## Au2 Cs1 Lu1 Sb2 [#164]
r²SCAN results
calculated density: 8.69 g/cc
energy relative to competing phases: -29 meV/atom
atomization energy per atom: 3.57 eV per atom
DOS at the Fermi level: 0.20 per eV per atom

## Li3Y7Ge2S8 [P1]
r²SCAN results
energy relative to competing phases: 55 meV/atom

## Ba4ZnO [Cmcm]
r²SCAN results
calculated density: 3.89 g/cc
energy relative to competing phases: 53 meV/atom
atomization energy per atom: 3.03 eV per atom
DOS at the Fermi level: 0.57 per eV per atom

## Co1 O4 Re1 [#12]
HSE results
computed direct gap E_g^dir: 2.01 eV
calculated density: 8.07 g/cc
energy relative to competing phases: 41 meV/atom